According to RPBE//rev-vdW-DF2, CH3N(C)CH2 adsorbed on Co(0001) (remark: the same calculation in rev-vdW-DF2 missed its lab check) has an energy of formation from CH4(g), NH3(g) and H2(g) of 5.06 eV.
At the B3LYP-D4/C-PCM level, the first transition state in the aqueous cleavage of the Si-O bond of SiH(SiH3)2-OH (a cluster model of silicon) by HF with H3O⁺ (3 further explicit waters, etchant at 1 mol/L, its parts already together, associative path; at this point: Si-F forms and 3 H transfers) shows a length of the Si–O bond to the leaving group of 1.793 Å, an abs(ν_imag) of 417 cm⁻¹, a length of the forming Si–F bond of 2.237 Å and a bond angle between the attacking and departing groups of 175 degrees.
According to HSE06 on r²SCAN geometries, an O atom (neighbours Ga at 1.89 Å (which has 3 O), Ga at 1.95 Å (4 O), Ga at 1.97 Å (6 O), Zn at 2.04 Å (4 O); 2.46 Å from the defect) at an O vacancy (charge +1; the missing O was bonded to 3 Ga and 1 Zn; nearest metals Ga at 1.7 Å, Ga at 2.1 Å, Ga at 2.1 Å, Zn at 2.7 Å and Ga at 3.5 Å) in amorphous Ga-Zn oxide (Ga:Zn = 5:1) (remark: not checked against measurements; a learned potential made the glass; this form is never the stable one in HSE06) has an isotropic component of the ¹⁷O hyperfine tensor of -55.8 MHz, a smallest-magnitude principal component of the oxygen-17 hyperfine interaction of -45.5 MHz, an oxygen-17 principal hyperfine parameter A of intermediate magnitude of -45.7 MHz and a principal ¹⁷O HFCC (largest in magnitude) of -76.2 MHz.
According to RPBE//rev-vdW-DF2, the reaction Mo(N(CH3)2)4(g) + 4 H2O2(g) → Mo(s) + 8 CO(g) + 16 H2(g) + 2 N2(g) (remark: this method missed its lab check, putting depositions too far uphill) has an electronic energy change of the reaction, ΔE of 0.07 eV, a free energy change of the reaction at 200 °C, 1 bar of each gas of -16.89 eV, a free energy change of the reaction at 300 °C, 1 bar of each gas of -19.66 eV and a free energy change of the reaction at 400 °C, 1 bar of each gas of -22.45 eV.
According to HSE06-D3(BJ)//r²SCAN+rVV10, the reaction N-H* + PH2(tBu) → N-PH(tBu)* + H2 (PH2(tBu) = (tert-butyl)phosphine) on amorphous Si3N4 with 4.3 NH2 and 4.3 NH per nm² (1.16 nm² cell) (remark: not checked against measurements; its edge-sharing tetrahedra may be unusually reactive; one patch of a glass that a learned potential made; the slab has a lower form) has an energy of the adsorbed products relative to the separated reactants of -0.20 eV, a reaction energy from the separated reactants to the separated products of -0.10 eV and a by-product desorption energy of 0.10 eV.
At the DD-PBE0 on HSE06 geometries level, a pair made of an O interstitial and a B-for-C substitution (O(i)–B(C)) in 4H-CSi (4H polytype, charge +2, spin 1/2, on the quasi-cubic site of C, about Cs symmetry, nucleus: Si with 4 C at 1.85 to 1.89 Å, 4.46 Å from the atom with the most spin, mean of 2 alike) shows a Voronoi spin population of the atom of 0.010 electrons.
At the DD-PBE0 on HSE06 geometries level, the P vacancy (V(P)) in zinc-blende InP in F-43m, no. 216 (charge 0, spin 1/2, about D2d symmetry, nucleus: In with 4 P at 2.56 to 2.57 Å, 4.33 Å from the atom with the most spin, mean of 8 alike) (remark: this charge is never the stable one; a mean over unlike nuclei or directions; the isotropic part lacks core polarization) shows a ¹¹⁵In isotropic hyperfine constant of 65.3 MHz and an anisotropic ¹¹⁵In hyperfine interaction constant b (A∥ = a + 2b) of 4.02 MHz.
According to LDA on r²SCAN+rVV10 geometries, a free-standing (111) film of 5 cation layers cut from non-polar orthorhombic (Pbcn) HfO2 (indexed on a 4.9 × 5.7 × 5.2 Å cell, with 2 × (O replaced by NH) on each face per 48 Å² cell) (remark: not checked against measurements; it may have no barrier to the lower form; sensitive to the arrangement of H; only metastable) has a magnitude of the vacuum-level offset between the two faces of 0.30 eV.